Calculated properties

## In3BN4 (P3m1)
GW (G0W0@PBE) results
calculated smallest valence-to-conduction band gap at the same k-point: 0.500 eV

## Cs2Zn3N2S (P6/mmm)
HSE06@PBE results
calculated smallest valence-to-conduction band gap at the same k-point: 1.404 eV